We ran r2SCAN meta-GGA on Ba2AgZn3Ga4 (P-4m2, no. 115) and found that its field gradient Vzz (Ba) is 2.42 ×10²¹ V/m², its field gradient's asymmetry (Ba) is 0.03, its quadrupole coupling size (Ba) is 13.8 MHz, its highest NQR line (Ba) is 6.92 MHz, its field gradient Vzz (Ag) is 3.10 ×10²¹ V/m² and its field gradient's asymmetry (Ag) is 0.00.
When K2TlScBr6 (R3) is calculated with r2SCAN+rVV10, the field gradient Vzz (Tl) is 3.30 ×10²¹ V/m², the field gradient's asymmetry (Tl) is 0.00, the field gradient Vzz (Sc) is 0.106 ×10²¹ V/m², the field gradient's asymmetry (Sc) is 0.00, the quadrupole coupling size (Sc) is 0.565 MHz and the highest NQR line (Sc) is 0.121 MHz.
We ran r2SCAN meta-GGA on α-MnAs (P6_3/mmc, no. 194) and found that its field gradient Vzz (Mn) is -2.62 ×10²¹ V/m², its field gradient's asymmetry (Mn) is 0.02, its quadrupole coupling size (Mn) is 20.9 MHz, its highest NQR line (Mn) is 6.28 MHz, its field gradient Vzz (As) is 1.65 ×10²¹ V/m² and its field gradient's asymmetry (As) is 0.09.
We ran r2SCAN meta-GGA on RbCmP4O12 (C2/c) and found that its field gradient Vzz (Rb) is -2.80 ×10²¹ V/m², its field gradient's asymmetry (Rb) is 0.72, its quadrupole coupling size (Rb) is 9.03 MHz and its highest NQR line (Rb) is 4.89 MHz.